InAlO3 in P63/mmc, #194 / r2SCAN+rVV10 / calculated Kane parameter E_p for the transition across the lowest direct bandgap 3.08 eV
PbMg30FeO32 in P4/mmm, #123 / r2SCAN+U / net magnetization 0.00 Bohr magnetons per atom
Hf3Si2(110) slab in P4/mbm, #127 / r2SCAN+rVV10 / surface energy γ 2.65 J/m2
SrPdIn4 in Cmcm, (112) surface / r²SCAN / surface energy γ 0.72 J/m2
SrIrIn2 in Cmcm, #63 / r2SCAN+rVV10, from the optical spectrum / Drude plasma frequency 4.24 eV
CuZnGaTe3 in Cm, #8 / Slack's formula on r2SCAN+rVV10's elastic constants / phonon thermal conductivity at T = 300 K (Slack model) 3.89 W/(m K)
BaCdGeTe4 in Ama2 / r2SCAN+rVV10 with the gap of HSE06, with independent particles / largest principal static electronic refractive index n(0) 2.94 / E_0 (Wemple-DiDomenico model) 3.8 eV
Gd3GaO6 in Cmc21, #36 / r²SCAN / formation energy from the elements -3.35 eV/atom
orthorhombic Sr2Ge in Pnma, #62 / Boltzmann equation in r2SCAN / off-diagonal share of the lattice thermal conductivity at 300 K from r2SCAN Boltzmann transport 16.00 % / lattice thermal conductivity anisotropy ratio κ_max/κ_min at 300 K (BTE, r2SCAN) 1.08 / smallest principal value of the lattice thermal conductivity tensor at 300 K calculated with the r²SCAN functional 1.17 W/(m K) / r2SCAN BTE mode-averaged phonon linewidth normalized by frequency at 300 K 2.60 % / mean κ_lat at T = 300 K obtained by solving the phonon Boltzmann equation with r2SCAN force constants 1.22 W/(m K)
GeSb2Te4 in R3m / r2SCAN+D4 / r2SCAN Boltzmann-transport lattice thermal conductivity κ_l along the best-conducting direction at 300 K 1.78 W/(m K)
Mg4ZnSe5 in R3m, #160 / HSE06 / calculated bandgap 3.01 eV
CdGa4Sb4Se in R3m / HSE06 / calculated bandgap 0.57 eV
KZnAs in P-6m2, #187 / r2SCAN+rVV10 / density 3.84 g/cm³ / ΔE vs. competing phases 10 meV atom⁻¹ / cohesive energy 2.47 eV/atom
ZnAlAsSe in R3m / Boltzmann equation in r2SCAN / off-diagonal share of the lattice thermal conductivity at 300 K from r2SCAN Boltzmann transport 0.30 % / lattice thermal conductivity anisotropy ratio κ_max/κ_min at 300 K (BTE, r2SCAN) 1.18 / r2SCAN BTE phonon thermal conductivity κ_ph in the direction of poorest heat conduction at 300 K 16.26 W/(m K) / r2SCAN BTE mode-averaged phonon linewidth normalized by frequency at 300 K 0.68 % / r²SCAN-calculated mean κ_ph at 300 K 18.3 W/(m K)
YZrNi2 in P21/m, #11 / r²SCAN / r2SCAN square-wire resistivity ρ (w = 8 nm, T = 300 K, any SOC correction included) 53.0 uOhm cm / r2SCAN Drude scattering time τ of electrons at 300 K, including any SOC correction 10.4 fs / r2SCAN Ziman electron-phonon resistivity at 77 K, SOC-corrected where applicable 8.08 uOhm cm / plasma energy ħω_p calculated with r2SCAN, including any SOC shift 3.20 eV / r2SCAN phonon-limited temperature coefficient of resistivity α at 300 K with any correction for spin-orbit coupling 0.354 % per K / ratio of the resistivity along the least conductive direction to that along the most conductive 1.87
SmPtSi in I41md, #109 / r²SCAN / density 9.96 g/cm³ / ΔE vs. competing phases -58 meV atom⁻¹ / DOS(E_F) 0.62 per eV per atom